Calculated properties

Ag2Sb2MnS6 (C2/m)
functional: LDA
mean density of states in a window of roughly ±0.4 eV centred on E_F: 0.403 states/eV per atom
spin polarization around the Fermi energy: 41.15 %
maximum local spin moment: 3.742 μ_B

tetragonal SrSnO3 (I4/mcm), at 1.5 GPa
functional: r2SCAN0
theoretical band gap: 4.87 eV
experiment: SrSnO3 (Pnma) at ambient pressure: band gap 3.93 eV

HfAuAg4 intermetallic (F-43m)
functional: PET-MAD-S 1.6 (machine-learned potential)
remark: without LO-TO splitting
highest-frequency Γ mode without LO–TO splitting: 300 cm^-1

lead mercury selenide (PbHgSe2) (Pnma)
functional: PBEsol
orientationally averaged effective hole mass (harmonic average): 0.347 mₑ
E − E(P3m1): -0.35 meV/atom

cubic Al3Pu, (001)-plane biaxial strain: +1.5%
functional: vdW-DF-cx+SOC
theoretical band gap: 0.00 eV

Mo3Mg intermetallic (Pm-3n)
functional: HISS
volume per atom: 15.4 A^3/atom

CaAuBi intermetallic (P63/mmc)
functional: rev-vdW-DF2
lowest zone-center optical phonon frequency (negative if imaginary): -65.28 cm^-1

palmierite-type V2Ba3O8
functional: r²SCAN
optical transition energy (median): 7.985 eV